Computed values

[r²SCAN+rVV10] unsupported 6-cation-layer ZrO2 (110) slab cleaved from the tetragonal P42/nmc phase, indexed with a = 3.6 Å, b = 3.6 Å, c = 5.2 Å, 1 × (3 O → 2 N) per face per 26 Å² cell (remark: not checked against measurements; it may have no barrier to the lower form; only metastable): ⟨d_bond⟩ in cation layer 1 from the surface (both faces averaged) = 2.093 Å, ⟨d_bond⟩ in cation layer 2 from the surface (both faces averaged) = 2.162 Å, ⟨d_bond⟩ in cation layer 3 from the surface (both faces averaged) = 2.148 Å
[r²SCAN+rVV10] P-3m1 hexagonal La2O3 (10-10) film, free-standing, 8 cation layers, hkl relative to a 3.9 Å × 3.9 Å × 6.1 Å cell, unpassivated (remark: not checked against measurements): average bond length d_avg in cation layer 1 counted from the side where the vacuum level is higher = 2.383 Å, average bond length d_avg in cation layer 2 counted from the side where the vacuum level is higher = 2.447 Å, average bond length d_avg in cation layer 3 counted from the side where the vacuum level is higher = 2.446 Å, average bond length d_avg in cation layer 4 counted from the side where the vacuum level is higher = 2.452 Å, average bond length d_avg in cation layer 5 counted from the side where the vacuum level is higher = 2.452 Å, average bond length d_avg in cation layer 6 counted from the side where the vacuum level is higher = 2.446 Å